Compound	Case	Method	Remark	¹¹⁵In quadrupole coupling C_Q (eQV_zz/h) [MHz]
InGaZnO4 quenched into the amorphous state at 3 K ps⁻¹	In atom (bonded to 6 O; to 5 O without the defect; 3.24 Å from the defect) at interstitial H (charge -1; as H on metal; nearest metals Ga at 1.7 Å, Zn at 1.8 Å, Ga at 2.5 Å, In at 2.9 Å and In at 3.2 Å)	LAK on r2SCAN geometries	such values missed their lab check, which had only other elements; a learned potential made the glass; usually not the lowest form at this charge	246